Relaxed structures from a DFT study of Ag on Zn's site next to F on O's site in ZnO (P63mc)

They can include metastable forms, forms that only their symmetry keeps from distorting, and reference structures, such as a clean host or a free molecule. Many lattices were held, and may come from another functional. Learned potentials proposed many of the starting structures, and made any amorphous part.

A supercell with the defect (1 Ag, 1 F, 69 O and 69 Zn atoms), relaxed in r2SCAN:
140
Lattice="0 11.2078 -5.2115 8.0885 -8.4059 -5.2115 -8.0885 -8.4059 -5.2115" pbc="T T T"
O 0.007 -3.727 -13.65
O -0.001 -9.353 -13.65
O 1.634 -6.544 -13.286
Zn -0.025 -7.496 -12.987
Zn -1.602 -4.677 -13.039
Zn 1.627 -4.634 -12.982
Zn -3.233 -1.881 -13.042
Zn 0.002 -1.862 -13.026
Zn 3.247 -1.857 -13.018
F -4.576 0.768 -11.178
O -3.238 -7.461 -11.068
O -1.606 -4.679 -11.059
O -3.215 -1.894 -11.063
O -1.596 0.93 -11.053
O -0.018 -13.033 -11.046
O -1.622 -10.27 -11.049
O 1.623 -10.276 -11.041
O -0.025 -7.497 -10.998
O 3.27 -7.501 -10.994
O 1.624 -4.637 -10.992
O 0.001 -1.863 -11.049
O 3.241 -1.868 -11.042
O 1.617 0.922 -11.046
O 4.818 0.931 -11.039
Zn 1.622 -6.542 -10.484
Zn -0.004 -14.915 -10.421
Zn 1.624 -12.153 -10.423
Zn -1.63 -12.131 -10.415
Zn 0.004 -9.358 -10.405
Zn -1.623 -6.539 -10.416
Zn -3.223 -3.77 -10.433
Zn -0.006 -3.729 -10.415
Zn 3.251 -3.727 -10.397
Zn -4.85 -1.117 -10.375
Zn -1.613 -0.939 -10.428
Zn 1.625 -0.943 -10.418
Zn 4.864 -0.934 -10.423
Zn 0.025 1.875 -10.434
Zn 3.222 1.875 -10.427
Zn 6.458 1.862 -10.427
Zn -3.09 1.956 -10.371
Ag -6.641 1.968 -10.291
O -3.227 -9.327 -8.454
O -4.837 -6.522 -8.489
O 1.62 -6.543 -8.473
O -6.469 -3.733 -8.45
O -3.239 -3.735 -8.462
O -1.622 -0.932 -8.453
O -0.004 1.871 -8.458
O -1.629 4.662 -8.458
O 1.614 4.666 -8.462
O 4.861 4.662 -8.452
O -1.624 -12.138 -8.436
O 1.623 -12.147 -8.444
O 3.239 -9.352 -8.423
O 0.003 -9.35 -8.427
O -1.622 -6.535 -8.438
O 4.859 -6.538 -8.42
O -0.008 -3.731 -8.438
O 3.247 -3.728 -8.419
O 6.474 -3.744 -8.439
O -4.847 -0.938 -8.448
O 1.621 -0.935 -8.438
O 4.855 -0.936 -8.439
O -3.236 1.863 -8.446
O 3.23 1.872 -8.447
O 6.474 1.861 -8.445
O -4.844 4.682 -8.435
Zn 1.618 -4.682 -7.855
Zn -1.617 -10.275 -7.82
Zn 1.625 -10.284 -7.812
Zn 4.868 -10.267 -7.796
Zn -3.247 -7.454 -7.828
Zn 0.007 -7.468 -7.84
Zn 3.228 -7.474 -7.833
Zn -4.855 -4.672 -7.811
Zn -1.625 -4.667 -7.826
Zn 4.862 -4.674 -7.805
Zn -6.478 -1.87 -7.797
Zn -3.225 -1.881 -7.811
Zn -0.002 -1.866 -7.826
Zn 3.239 -1.862 -7.805
Zn 6.468 -1.879 -7.816
Zn -4.82 0.911 -7.762
Zn -1.607 0.93 -7.819
Zn 1.614 0.938 -7.833
Zn 4.853 0.938 -7.834
Zn -3.243 3.742 -7.795
Zn -0.006 3.741 -7.833
Zn 3.234 3.742 -7.836
Zn -1.61 6.534 -7.808
Zn 1.599 6.531 -7.836
O -6.449 -7.197 -5.953
O -0.218 9.182 -5.958
O -3.239 -7.459 -5.85
O -0.006 -7.47 -5.854
O -1.621 -4.664 -5.852
O 1.614 -4.676 -5.869
O -1.616 0.941 -5.855
O 1.615 0.942 -5.855
O -0.004 3.735 -5.859
O 3.231 3.749 -5.858
O 1.609 6.527 -5.855
O 3.229 -7.469 -5.847
O 6.476 -7.471 -5.835
O 4.853 -4.675 -5.828
O -4.821 -4.619 -5.843
O -3.229 -1.86 -5.847
O -0.005 -1.863 -5.849
O 3.234 -1.864 -5.814
O -3.244 3.714 -5.829
O -1.644 6.483 -5.84
Zn -4.838 -6.49 -5.197
Zn -1.608 -6.517 -5.221
Zn 1.613 -6.537 -5.23
Zn 4.853 -6.549 -5.222
Zn 3.226 -3.756 -5.246
Zn -3.213 -3.715 -5.193
Zn 0.003 -3.738 -5.247
Zn -4.847 -0.957 -5.181
Zn -1.622 -0.922 -5.225
Zn 1.6 -0.918 -5.24
Zn 4.866 -0.912 -5.239
Zn -3.224 1.858 -5.179
Zn -0.004 1.873 -5.229
Zn 3.235 1.879 -5.244
Zn -1.626 4.638 -5.2
Zn 1.604 4.648 -5.211
Zn -0.028 7.433 -5.203
O -0.001 -3.762 -3.279
O -1.631 -0.919 -3.261
O -0.017 1.881 -3.266
O 3.23 -3.757 -3.247
O -3.222 -3.729 -3.223
O 1.605 -0.924 -3.244
Zn 3.229 -1.87 -2.817
Zn -0.022 -1.884 -2.651
Zn -1.605 0.932 -2.6
Zn 1.617 0.965 -2.645
Zn 0.005 3.73 -2.592
